Computed values

bare Cu(100) surface, reaction HfCp(NMe2)3 → Hf(C5H5)(NMe2)2* + NMe2* (HfCp(NMe2)3 = (cyclopentadienyl)tris(dimethylamido)hafnium), 1.01 nm² slab cell, gas phase at 10 Pa; transition-state theory on rev-vdW-DF2//r2SCAN+rVV10 (remark: this method missed its lab check on sticking probabilities; crowded by its periodic images; the adsorbed molecule has a nearly broken bond); activation energy for reaction out of the adsorbed state from the Arrhenius equation at 250 °C: 0.76 eV; common logarithm of the forward reaction rate coefficient (per second, from the adsorbed state) at 250 °C: 2.5; log10 of the forward rate per site in s⁻¹ at 250 °C, ignoring the reverse reaction: -1.4